Calculated properties

Ne–Tl pair (neutral atoms, isolated), b = 0 trajectory on the lowest electronic state found, as a function of relative translational energy; scalar-relativistic MP2 (remark: not checked against measurements; lacks spin-orbit coupling, which matters here); turning-point distance for a collision energy of 1 eV: 2.152 Å; turning-point distance for a collision energy of 3 eV: 1.861 Å; turning-point distance for a collision energy of 10 eV: 1.555 Å; turning-point distance for a collision energy of 30 eV: 1.292 Å; turning-point distance for a collision energy of 100 eV: 1.014 Å
aqueous-phase oxidation of SiH2(OH)-Ge(SiH3)3 (a model cluster for SiGe) with H2O2 at the Si-Ge bond, 3 additional explicit water molecules, 1 M etchant, stepwise oxidation; PBE0-D3(BJ)/SMD//B3LYP-D4 (remark: this method missed its lab check; the change with temperature is unreliable; ωB97M-V's barriers for Ge and SiGe are far above those from measured etch rates); log₁₀(k_TST/s⁻¹) per bond (80 °C, [etchant] = 1 M): -0.2
reaction Mo((CH3)3CN)2(NH)* → Mo((CH3)3CN)(NH)* + (CH3)3CN* on Mo/N-terminated β-Mo2N(001); optB88-vdW//rev-vdW-DF2 (remark: this method puts whole depositions too far uphill; the program warned about an electronic state); reaction energy with each species adsorbed separately: -0.03 eV
reaction Ti(HN(CH3)2)(N(CH3)2)(NH)* → Ti(N(CH3)2)(NH)* + HN(CH3)2* on N/Ti-terminated TiN(100); optB88-vdW//rev-vdW-DF2 (remark: the same calculation in rev-vdW-DF2 missed its lab check); forward activation barrier from the adsorbed reactant: 0.61 eV
the aqueous cleavage of the Si-O bond of SiF-O at a corner of the cage Si4O6, whose other corners bear H (a cluster model of SiO2) by OH⁻, 3 further explicit waters, etchant at 1 mol/L, associative path; PBE0-D3(BJ)/SMD//B3LYP-D4 (remark: this method missed its lab check); free energy of the pre-reaction complex with respect to the isolated reactants at 25 °C: 37.0 kJ mol⁻¹; ΔG_TS1 referenced to the separate reactants (Si–O bond making and H transfer, T = 25 °C): 40.8 kJ mol⁻¹; Gibbs free energy of the intermediate (adduct) relative to the separated reactants at 25 °C: -61.6 kJ mol⁻¹; Gibbs free energy of TS2 (Si–O bond cleavage) relative to the separated reactants at 25 °C: -56.6 kJ mol⁻¹; G(product complex) − G(separated reactants) at 25 °C: -119.5 kJ mol⁻¹
silicon-doped germanium (Fd-3m) with a substitutional dopant concentration of 6.8×10²⁰ cm⁻³ (1.56 at.%), periodic neutral impurities, r2SCAN lattice of the undoped host; r²SCAN; mean linear strain ε_lin if the fixed-cell constraint were released: -0.073 %; relative change in lattice parameter per unit dopant concentration: -1.07 Å^3
wurtzite AlN [P63mc], Sr on Al's site, in its lowest form at each charge; HSE (remark: not checked against measurements); defect level E(+1/0) − E_v, hydrostatic strain with ΔV/V₀ = -1.5%: 0.709 eV; defect level E(+1/0) − E_v, hydrostatic strain with ΔV/V₀ = +1.5%: 0.714 eV; ε(+1/0) − E_VBM at -2% biaxial (001) strain: 0.920 eV; ε(+1/0) − E_VBM at +2% biaxial (001) strain: 0.504 eV; defect level E(+1/0) − E_v in the most stable orientation, uniaxially stressed along [100] to -1% strain: 0.744 eV; defect level E(+1/0) − E_v in the most stable orientation, uniaxially stressed along [100] to +1% strain: 0.669 eV
B-substituted ZnO (P63mc, Zn-site dopant fraction 6.25%, dopant concentration 2.6×10²¹ cm⁻³), neutral dopants on a regular lattice, r2SCAN cell of the dopant-free crystal, SOC off; HSE06 on r2SCAN geometries (remark: this method missed its lab check); m*_opt ∥ c (undoped host, rigid bands, same n): 0.538 m₀; conductivity effective mass perpendicular to c (pristine host, rigid-band model, same electron density): 0.557 m₀
monoclinic hafnium dioxide [P21/c], Co_{i}, total magnetization (μB): 1 for q = +2, 2 for q = +1; DD-r2SCAN; offset ΔQ of the potential energy curve minima for charge states +2 and +1: 2.15 amu^½ Å; ΔR_max between charge states +2 and +1: 0.15 Å
free-standing monolayer h-BN hosting Zn at one B site beside one missing N atom; dielectric-dependent range-separated hybrid r2SCAN; lowest-energy charge state for a mid-gap Fermi level: 0.00 e; most positive stable charge state: 1 e; lowest thermodynamically stable charge state: -1 e
α-cristobalite SiO2 (101) with a trimethylsiloxy grafting density of 2.4 nm⁻² and a surface OH density of 2.4 nm⁻², surface C atom (bonded to 3 H, and to C of the adsorbate; 1.2 Å below the adsorbate-free surface's top heavy atom) beside reacted CF3COOH (turned into C3H4F3O2 (with CH3 from the slab, on Si)), surface coverage 0.61 nm⁻²; r2SCAN on r2SCAN+rVV10 geometries (remark: one of several forms of this termination; other products may be lower); ground-state QTAIM charge of C: 0.00 e; final-state partial charge on C from Bader analysis, including the charge of the core hole: -1.09 e
a free-standing (001) film of 6 cation layers cut from tetragonal (P42/nmc) Hf0.5Zr0.5O2, indexed on a 3.6 × 3.6 × 5.2 Å cell, Hf and Zr in alternate planes, with 2 × (O replaced by 2 F) on each face per 26 Å² cell; r2SCAN+rVV10 (remark: not checked against measurements; the film left that phase as it relaxed, and what it became depends on the search); mean interplanar spacing of cation planes 1 and 2 over both film surfaces, indexed from each surface inwards: 2.559 Å; mean interplanar spacing of cation planes 2 and 3 over both film surfaces, indexed from each surface inwards: 2.536 Å; mean interplanar spacing of cation planes 3 and 4 over both film surfaces, indexed from each surface inwards: 2.541 Å